First-principles data

formula, space group, system, functional, mean-field Néel temperature T_N from HSE06 energy mapping [K], Curie–Weiss temperature Θ_CW from a spin-model fit to HSE06 energies of magnetic orders [K], magnon bandwidth W from a fit to HSE06 energies of magnetic configurations [meV], "spin-wave velocity (HSE06, total-energy mapping) [km s⁻¹]"
CaCuO₂, P4/mmm, transition: Néel, HSE06 fit to orders, 780, -906, 403, 166.0